DFT results

According to ωB97X-D3(BJ), gaseous Si(iPr)Cl3 (name: trichloro(isopropyl)silane) has a zero point energy (ZPE) of 2.738 eV.

According to r2SCAN+rVV10, the reaction Ru(tmm)(CO)3 → Ru(tmm)(CO)2* + CO* (Ru(tmm)(CO)3 = tricarbonyl(trimethylenemethane)ruthenium) at a full inhibitor layer of aniline (bound by aniline → C6H6N* + H*; 2.7 per nm²), less one molecule per cell, on NiSi(010) without adsorbates, in the Pnma convention that takes b as the shortest axis (1.13 nm² cell) (remark: other bonds change too; the slab has a lower form) has a transition-state Ru–C distance (reacting atoms) of 2.64 Å, a transition-state Ru–Si distance (reacting atoms) of 2.44 Å and a transition-state C–Si distance (reacting atoms) of 1.89 Å.

At the DD-r2SCAN level, Bi on the Ga site (BiGa) in beta-Ga$_2$O$_3$ (C2/m) (in its lowest form at each charge) (remark: the supercell may bias an open shell's anisotropy; not checked against measurements) shows a min eig(P$_{ij}$), elastic dipole tensor, q = +1, E$_F$ − E$_{VBM}$ = 0 (positive for expansion) of 14.8 eV, an intermediate principal value of the elastic dipole tensor (positive = expansive) for charge state +1, Fermi level at the VBM of 16.3 eV and a most positive principal value of the elastic dipole tensor for charge state +1, Fermi level pinned at the VBM (positive for an expansive defect) of 18.7 eV.

At the r2SCAN on HSE06 geometries level, Fe on Hf's site in monoclinic HfO2 (P21/c) (charge -1, spin 5/2, about C1 symmetry, nucleus: Hf with 7 O at 2.02 to 2.26 Å, 3.81 Å from the atom with the most spin) shows a site spin magnetisation (Voronoi-cell integration) of 0.010 electrons.

At the rev-vdW-DF2 level, a single Ru adatom on α-cristobalite SiO2(101) with 4.9 NH2 per nm² (unreacted with the surface) (remark: the same calculation in r2SCAN+rVV10 missed its lab check; may include a change of the surface itself; an atom lies within the surface; the surface is metastable, as it has a lower form) shows an E$_b$ = E$_{slab}$ + E$_{atom}$ − E$_{slab}$+atom of 2.43 eV.

According to r2SCAN+rVV10//rev-vdW-DF2, the reaction H2* → 2 H* on Ir(111) precovered with 13.6 F per nm² (1.03 nm² cell) (remark: the same calculation in rev-vdW-DF2 missed its lab check on clean surfaces' barriers; it binds differently on the clean surface; the clean surface's value is doubtful) has an E$_{TS}$(covered) − E$_{TS}$(clean), both relative to the gas phase of -0.69 eV.

According to HSE06 on r2SCAN geometries, an O atom (bonded to 1 In, 1 Ga and 1 Zn; to 2 In, 1 Ga and 1 Zn without the defect; 2.59 Å from the defect) at an O vacancy holding one H (charge +1; as H on metal; the missing O was bonded to 2 Ga and 1 Zn; nearest metals Ga at 1.7 Å, Zn at 1.8 Å, Ga at 2.8 Å, Zn at 3.4 Å and Ga at 3.7 Å) in amorphous InGaZnO4 of low density (5.24 g/cm³) (remark: such values missed their lab check; a learned potential made the glass; the structure isn't a minimum in HSE06; includes a lasting rearrangement of the glass) has a C_Q(¹⁷O) of 5.40 MHz.

According to rev-vdW-DF2, SiH$_3$ on Si-terminated C54 TiSi$_2$(111) with 15.4 preadsorbed Si atoms per nm² (1.36 nm² cell) (remark: the surface itself rearranges; the layer rearranges into a lower form than its reference; the layer is metastable) has a net Bader charge of the adsorbate of 0.02 e, an adsorption-induced work function change of 0.10 eV and a maximum harmonic vibrational wavenumber of the adsorbate of 2129 1/cm.

According to r2SCAN, wz-GaN with a cation-site Y concentration of 33.3% ((0001) film at -3% biaxial strain, one quasi-random Ga32Y16N48 cell, single domain) (remark: not checked against measurements) has an e33 of 0.94 C/m2, an e31 of -0.80 C/m2, an e15 of -0.68 C/m2 and an e$_{31}$,f of -1.24 C/m2.

At the RPBE on rescaled r2SCAN geometries level, a freestanding (100) thin film (t = 2.96 nm) of TiN (titanium nitride) (Fm$\bar{3}$m) (14 atomic layers, 300 K, current along [011]) (remark: not checked against measurements) shows a ballistic conductance per unit width of 45.6 G₀/nm, a specific ballistic conductance G$_b$/A of 1.18 ×10¹⁵ S/m², a (G$_{bal}$/A)/(G$_{bal}$/A)_bulk of 0.959 and a conductivity relative to bulk at the same constant relaxation time of 0.926.

According to RPBE//rev-vdW-DF2, CH$_2$N* on Ru(0001) (remark: the same calculation in rev-vdW-DF2 missed its lab check) has a formation energy (gas-phase references: CH$_4$, NH$_3$, H$_2$) of 1.29 eV.

At the ωB97M-V/SMD//B3LYP-D4 level, the aqueous cleavage of the Si-C bond of SiF3-CH3 (a cluster model of a low-k organosilicate) by HF (6 further explicit waters, etchant at 1 mol/L, associative path) (remark: this method missed its lab check; the change with temperature is unreliable) shows a Δ‡G at 80 °C (greatest increase from the reactants or any preceding local minimum) of 151.2 kJ/mol and a log₁₀(k$_{TST}$/s⁻¹) per bond (80 °C, [etchant] = 1 M) of -9.5.

At the harmonic transition-state theory on RPBE//rev-vdW-DF2 level, the reaction SiHOC(CH3)(CHC(CH3)(O))* → SiOC(CH3)(CHC(CH3)(O))* + H* on Ni(111) shows a log10(k$_1$/s⁻¹), forward step, T = 200 °C of 8.9, a log10(k$_1$/s⁻¹), forward step, T = 300 °C of 9.7, a log10(k$_1$/s⁻¹), forward step, T = 400 °C of 10.2 and a log10(k$_{rev}$/s⁻¹) at 300 °C, per site at unit coverages of 8.9.

At the HSE06 level, an N vacancy near the interface of Al2O3 on GaN(0001) (1.5 Å into the GaN from interface 1, the Ga face, (0001), of GaN against Al2O3, at a site bonded to 4 Ga) (remark: one site in one model; the defect moves or rebonds away from this site) shows a spin-only total magnetic moment of the supercell, charge state +3 of 0.00 μB and a shortest Ga···Ga separation across the vacancy, charge state +3 of 3.04 Å.

According to r2SCAN+rVV10//rev-vdW-DF2, the decomposition of surface-bound CH$_3$OH to surface-bound CH$_3$O and H on Rh(111) with 6.0 coadsorbed CO per nm² (1.01 nm² cell) (remark: the same calculation in rev-vdW-DF2 missed its lab check on clean surfaces' barriers; any barrier to entering the layer is left out; the slab's lower magnetic state isn't used) has an energy of the activated complex relative to the reactant in the gas phase of 0.02 eV.

At the r2SCAN level, Al at the Cu(111)/TiN(111) coincidence interface with Ti-terminated TiN (one solute atom per 0.66 nm², matched at 4:3 surface cells, rotated by 30°, TiN strained by -2.4% and -2.4%) (remark: not checked against measurements; an idealized interface, with no sites tried inside the TiN; the conductor would break within itself first) shows a surface segregation energy E$_{seg}$^surf relative to substitution in bulk Cu, solute on the Cu fracture surface (negative if bound) of -0.17 eV.